crystal  space group  case  method  result
Al4 Co1 Rh2  #123  -  HSE12  DOS within ~0.4 eV of E_F 0.259 states/eV per atom
Cu2HgSnSe2Te2  Fmm2  -  DFT (PBEsol)  DOS within ~0.4 eV of E_F 0.173 states/eV per atom
infinite-layer CaCuO₂  -  Hf on the Ca site, sublattice concentration 1/8  DFT (PBEsol)  DOS within ~0.4 eV of E_F 0.162 states/eV per atom
Fe3 Ir1  #225  -  r2SCAN+rVV10  DOS within ~0.4 eV of E_F 0.435 states/eV per atom; spin polarization near E_F -23.89 %; maximum site-projected spin moment 3.066 μB
Y8BTe4S3  R-3m  C substituting for S, 1 in 6  r2SCAN meta-GGA  DOS within ~0.4 eV of E_F 0.321 states/eV per atom
Al4 Ni1 Rh3  #123  -  r2SCAN meta-GGA  DOS within ~0.4 eV of E_F 0.352 states/eV per atom
Sc8SnSb5  I-4  -  r2SCAN+SOC  DOS within ~0.4 eV of E_F 0.924 states/eV per atom
Ba2 Bi5 Ge1  #107  -  DFT (PBEsol)  DOS within ~0.4 eV of E_F 0.513 states/eV per atom
N4 Ti1 Zr3  #139  O on the N site (next to 1 Ti and 5 Zr), sublattice concentration 1/16  r2SCAN meta-GGA  DOS within ~0.4 eV of E_F 0.398 states/eV per atom
Au1 N4 Sr8  #166  La on the Sr site (site 1 of 2), sublattice concentration 1/16  BEEF-vdW  DOS within ~0.4 eV of E_F 0.303 states/eV per atom
Al4 As3 Ga2 N3  #156  -  HSE06 hybrid DFT  DOS within ~0.4 eV of E_F 0.047 states/eV per atom
TaNb3C2N2  P-6m2  -  r2SCAN+SOC  DOS within ~0.4 eV of E_F 0.367 states/eV per atom